crystal, method, remark, shortest distance to an Mo atom at the most stable adsorption site [angstrom], "height h at the preferred adsorption site, above the top atom of the clean surface [angstrom]", Bader partial charge at the energetically preferred site [e], adatom spin moment magnitude (Hirshfeld) at the preferred adsorption site [μ_B]
single carbon atom on the (211) face of molybdenum, r2SCAN+rVV10, the slab's magnetism may be an artefact, 2.08, 0.42, -1.28, 0.00